* alpha-aluminium oxide (R-3c, rhombohedral), Co atom occupying an Al lattice site (CoAl), charge +1, spin 1/2, about C3 symmetry, nucleus: Al with 6 O at 1.83 to 2.01 Å, 2.64 Å from the atom with the most spin: PBEsol on HSE06 geometries ²⁷Al C_Q 4.44 MHz, N↑ − N↓ in the atom's Voronoi cell 0.002 electrons